According to r²SCAN+rVV10, triclinic C20H40CuN6O8 (P-1) has a hole effective density of states (Nv) at 300 K of 3e+20 cm^-3, a splitting between the top valence band and the next same-spin band of 0.70 eV and a magnitude of the VBM offset between spin channels of 0.23 eV.
According to r²SCAN+rVV10, CsSm2CuSe4 (Cmcm) has a bulk modulus of 50 GPa.
According to DFT-r2SCAN, hexagonal LaCu4Ga6 (P-6m2) (remark: metallic, and in good metals electrons carry most of the heat) has a bulk modulus divided by modulus of rigidity of 2.45, a vl of 4.46 km s⁻¹, a transverse acoustic velocity of 2.30 km s⁻¹, an average speed of sound of 2.57 km s⁻¹, a θ_Debye of 304 K and a lower limit of lattice thermal conductivity of 0.79 W/mK.
At the DFT-HSE06 level, tetragonal VF4 (vanadium tetrafluoride) (I4/mmm) shows a computed minimum direct band gap of 3.87 eV.